Computed values

Q: What does ωB97M-V//ωB97X-D3(BJ) give for gaseous MoO2Cl(OH2) (name: aquachlorodioxomolybdenum) (remark: not checked against measurements)?
A: The adiabatic ionisation energy is 7.88 eV.

Q: What does r2SCAN ΔSCF on r2SCAN+rVV10 geometries give for a C atom (bonded to H and 2 C; C-C 1.37 to 1.44 Å) of intact adsorbed pyrrole on dehydrated amorphous SiO2 with strained, exposed Si sites and 1.4 free OH/nm² (coverage 0.69 per nm²) (remark: not checked against measurements; one small patch, and a learned potential made the glass; the surface is metastable, as it has a lower form)?
A: The initial-state part of the C 1s shift (relative to C bonded to H and 2 C in gaseous pyrrole) is 2.77 eV.